| compound | space group | case | theory | remark | isotropic ¹¹⁵In hyperfine coupling a [MHz] | axial ¹¹⁵In hyperfine coupling b (A∥ = a + 2b) [MHz] |
|---|---|---|---|---|---|---|
| bixbyite indium oxide | Ia$\bar{3}$, no. 206 | substitutional beryllium impurity at the indium site (Be$_{In}$), charge 0, spin 1/2, on the In site with 6 O at a mean 2.19 Å, about C1 symmetry, nucleus: In with 6 O at 2.13 to 2.28 Å, 4.75 Å from the atom with the most spin | DD-PBE0 on HSE06 geometries | a lower, rearranged state exists; the isotropic part lacks core polarization | -39.7 | 1.84 |